First-principles data

4H-SiC in P63mc, Al on Si's site next to Al on Si's site, 4H polytype, charge -1, spin 1/2, on the hexagonal site of Si and the hexagonal site of Si, about Cs symmetry, nucleus: C with 2 Si at 1.83 to 1.84 Å and 2 Al at 2.00 Å, with the most spin
functional: PBEsol on HSE06 geometries
isotropic HFCC for ¹³C: 14.2 MHz
¹³C anisotropic hyperfine parameter b (A∥ = a + 2b): 23.2 MHz
spin density integrated over the atom's Voronoi cell: 0.239 electrons

C (carbon) in Fd-3m, B_C-S_C, charge 0, spin 1/2, about Cs symmetry, nucleus: C with 3 C at 1.51 to 1.54 Å and 1 S at 1.76 Å, 1.76 Å from the atom with the most spin
functional: r2SCAN on HSE06 geometries
remark: in a test radical the isotropic part was over 25% off the all-electron value
isotropic HFCC for ¹³C: 126 MHz
¹³C anisotropic hyperfine parameter b (A∥ = a + 2b): 6.61 MHz